Simulation summary

When SiMe2(NMe2)2 adsorbed on hydroxylated wurtzite ZnO(0001), with 5.6 bridging OH per nm² (non-dissociative adsorption, θ = 0.92 nm⁻²) is calculated with r²SCAN+rVV10 (remark: not checked against measurements; the slab has an unscreened polarization field; a bond of the surface opens), the adsorption energy, negative when adsorption is favourable is -1.45 eV.
When an In atom (bonded to 5 O; 2.50 Å from the defect) at an O vacancy with one H 2.8 Å away (charge -1; as H on metal; the missing O was bonded to 3 In and 1 Ga; the metals nearest to the vacant site are Ga at 1.4 Å, In at 2.0 Å, In at 2.5 Å, In at 3.6 Å and Ga at 3.9 Å) in non-crystalline In–Ga–Zn oxide with [In]:[Ga]:[Zn] = 3:1:1 is calculated with r2SCAN (remark: not checked against measurements; a learned potential made the glass; metals trap two of the electrons, and in HSE06 such forms are almost never as stable as charge +1; without the cell's charged background, about 0.2 eV higher per unit of positive charge; with the core hole its sign may differ), the initial-state In 1s core-level shift (CLS) from the mean In binding energy in the defect-free film is 0.61 eV and the initial-state In 1s core-level shift (CLS) from the same atom's binding energy in the pristine structure is 0.25 eV.
When the gas-phase silylation Ni(EtCp)2 + SiH4 → Ni(EtCp)(SiH3) + EtCpH (EtCpH: 1-ethylcyclopentadiene) is calculated with r²SCAN-D4//ωB97X-D3(BJ) (remark: not checked against measurements; the saddle lies below the separated products), the enthalpic barrier at 298 K from infinitely separated reactants along the triplet reaction path is 130.4 kJ mol⁻¹.
When the band of the umbrella of CH3 bonded to C (mixed with the bend of CH bonded to two C and Ru; C-C stretch of CH bonded to two C and Ru; 2 modes per cell) at the reacting site before the step O-Ru(EtCp)* + N2H4 → O-Ru(NHNH2)* + EtCpH (earlier: Ru(EtCp)(dmpd) binds at O-H and loses dmpd as Hdmpd; dmpd = 2,4-dimethylpentadienyl) on SiO₂(101) (α-cristobalite, 4.9 single silanols/nm²) (1.6 nm² supercell) is calculated with r²SCAN+rVV10, the contribution of the assigned motion to the band is 35 %.
We ran r2SCAN on V_O-Ca_Ga in β-gallium sesquioxide in C2/m (most stable geometry for each charge state) (remark: not checked against measurements) and found that its relaxation volume at charge +1, Fermi level at the top of the valence band is 8.6 Å³, its relaxation volume ΔV_rel of the +1 charge state, Fermi energy at the conduction band edge is 15.8 Å³, its biaxial strain coefficient of the formation energy ((001) plane, tensile strain positive) in charge state +1, Fermi energy at the valence-band maximum is -101 meV/% and its rate of change of formation energy with axial tensile strain, stress applied along [100] only, charge +1, electron chemical potential at the valence band maximum is -26 meV/%.
When a near-interface Si_C defect in Al₂O₃/4H-SiC(0001) (z = 5.8 Å on the 4H-SiC side of interface 2 (C-face (0001̄) 4H-SiC against Al₂O₃), bonded to 4 Si atoms) is calculated with HISS (remark: one site in one model; one charge is only metastable; the same calculation in HSE06 missed its lab check), the ε(+2/+1) − E_VBM, 4H-SiC is -0.20 eV.
We ran HSE06 on r²SCAN geometries on an H atom (of a hydroxyl; nearest O at 1.008 and 1.65 Å; its O has Zn at 1.90 Å (which has 4 O), Zn at 2.06 Å (4 O), In at 2.32 Å (6 O)) at interstitial H (charge +1; as a hydroxyl; nearest metals Zn at 2.4 Å, Zn at 2.6 Å, Zn at 2.8 Å, Ga at 2.9 Å and In at 3.0 Å) in non-crystalline In–Ga–Zn oxide with [In]:[Ga]:[Zn] = 1:1:2 (remark: such values missed their lab check, which had only other elements; a learned potential made the glass; includes a lasting rearrangement of the glass) and found that its electric quadrupole coupling constant C_Q of the ²H nucleus is 0.177 MHz and its EFG asymmetry parameter η is 0.02.
When Oᵢ-Hf_Al in alpha-aluminum(III) oxide in R3̄c (charge +1, atom: O with 1 O at 1.43 Å and 3 Al at 1.87 to 1.99 Å, bonded to the defect's own O) is calculated with PBEsol ΔSCF on r²SCAN geometries (remark: such values missed their lab check), the O 1s core-level binding energy shift from the defect-free crystal is 2.73 eV.
We ran HSE06 on r²SCAN geometries on a Zn atom (bonded to 4 O at 1.90 to 2.06 Å) (the higher in coupling of 2 such) in amorphous In-Ga-Zn oxide (In:Ga:Zn = 2:1:3) (defect-free, quenched sample 5) (remark: such values missed their lab check; a learned potential made the glass) and found that its zinc-67 quadrupolar coupling C_Q is 31.0 MHz.
We ran harmonic transition-state theory on RPBE//rev-vdW-DF2 on the reaction Ni(CH2CHCH)* → Ni* + CH2CHCH* on Ni/Si-terminated NiSi(010) (axes b < a < c) and found that its log10 k_fwd (s⁻¹) at 200 °C is 4.5, its log10 k_fwd (s⁻¹) at 300 °C is 6.0, its log10 k_fwd (s⁻¹) at 400 °C is 7.0 and its log10 of the reverse rate constant in s⁻¹ at 300 °C, per site at unit coverages is 6.7.
We ran r²SCAN+rVV10 on the etch step (*Ge)(*Si)(*SiF)SiF + F(g) → (*Si)(*SiF)SiF2 + *Ge• (F• breaking the Si-Ge back bond, from the Si side; Ge in place of one of the site's Si neighbours) on silicon (100)-(2×1) with a single fluorine on each dimer atom (surface unit cell of 1.18 nm²) (remark: its electronic state is in doubt) and found that its ZPVE correction to ΔE_rxn (product relative to separated reactants) is 0.06 eV.
We ran r2SCAN on a Si dangling bond (backed by three Si, a centre of the Pb family) near the interface of Si(001)/SiO₂ interface, model 3 (0.9 Å into the Si from interface 1, total charge 0, reaction: Si• + H2 → Si-H + H) (remark: one path at one site in one model; the same calculation in HSE06 missed its lab check) and found that its reaction energy ΔEr with non-interacting reactants and non-interacting products is 1.22 eV.
We ran ωB97M-V/SMD//B3LYP-D4 on the aqueous cleavage of the Si-Br bond of Si(SiH3)3-Br (a cluster model of silicon after a halogen's etch) by OH⁻ (1 further explicit water, etchant at 1 mol/L, direct path with no adduct) (remark: this method missed its lab check; with so few waters the separated reactants lie too high, so the etchant seems too reactive) and found that its ΔE_elec of the reactant complex vs. separated reactants is -19.1 kJ mol⁻¹ and its electronic energy of the product complex relative to the isolated reactants is -165.8 kJ mol⁻¹.
We ran r2SCAN on Nb segregated to the coincidence interface between Mo(110) and Ti(0001) (Γ = 1/1.05 atoms/nm², 15:14 interface supercell, twisted by 0.4°, Ti lattice strained 1.4% and -0.6%) (remark: not checked against measurements; an idealized interface, with no sites tried inside the Ti; the partner has distorted; may depend strongly on the coverage; the host has moments that may be an artifact) and found that its energy of segregation to the free titanium fracture surface from substitutional solution in bulk molybdenum (negative when exothermic) is 1.79 eV.
We ran r²SCAN on r²SCAN+rVV10 geometries on a free-standing (100) film of 6 cation layers cut from rutile (P42/mnm) SnO2 (2×1 cell, with 3 HF taken up on each face per 30 Å² cell) (remark: not checked against measurements) and found that its surface formation energy (mean of both faces, relative to the crystal and free HF at 0 K) is -0.8 J m⁻², its energy relative to bulk rutile (P42/mnm) and isolated HF at 0 K is -257.0 meV per cation and its energy of adsorption on the initially bare film, per HF (negative when energetically favoured) is -1.432 eV.
We ran PBEsol ΔSCF on r²SCAN+rVV10 geometries on a surface Hf atom (bonded to 6 O, and to O of the adsorbate; 1.8 Å below the adsorbate-free surface's top heavy atom; one of 2 alike) beside the adsorbed product of the step O-Hf(OtBu)3* + H2O → O-Hf(OH)(OtBu)2* + tBuOH (earlier: Hf(OtBu)4 binds at O-H and loses OtBu as tBuOH) on hydroxylated monoclinic HfO2(-111), with 2.3 terminal OH and 2.3 bridging OH per nm² (coverage 0.76 per nm²) (remark: its lab check passed, but had no case like this; its calibration, in a metal, may not carry over; the product may have lower forms; less sure for a transition metal in a compound) and found that its Hf 4f7/2 binding energy (referenced to the vacuum level of the adsorbate-free surface, calibrated to one measured line) is 21.11 eV.